Calculated properties

## 4H-SiC (P6_3mc), N-N pair (N_C–N_C), 4H polytype, charge 0, Cs symmetry, local vibrational mode: the highest of 2, in a phonon gap
r2SCAN results
remark: its lab check passed, but had no case like this
harmonic vibrational frequency: 699 1/cm
harmonic LVM frequency (defect nitrogen pair as ¹⁵N¹⁵N instead of ¹⁴N¹⁴N): 684 1/cm